Computed values

Crystal, Space group, System, Functional, Remark, Result
Li₁₀Sr₅Ge₄SiO₂₀, #82, lithium interstitial (Liᵢ), r2SCAN, -, binding energy of one added Li atom -2.70 eV; voltage for one added Li atom -2.70 V; volume that one added Li atom takes up 15.1 Å³; change of the cell's net moment with one Li atom added 0.00 μB; voltage at which the first Li enters -2.70 V
Nb2Mo2O11, P-1, interstitial Li, r2SCAN, may include the filling of a band, binding energy of one added Li atom 2.72 eV; voltage for one added Li atom 2.72 V
lithium metagermanate, #15, lithium interstitial (Liᵢ), r2SCAN, -, binding energy of one added Li atom -2.00 eV; voltage for one added Li atom -2.00 V; volume that one added Li atom takes up 19.3 Å³; change of the cell's net moment with one Li atom added 1 μB
NaLi3GeO4, I41/a, interstitial Li, r2SCAN, -, binding energy of one added Li atom -1.02 eV; volume that one added Li atom takes up 18.1 Å³; voltage for one added Li atom -1.02 V; change of the cell's net moment with one Li atom added 0.00 μB; voltage at which the first Li enters -1.02 V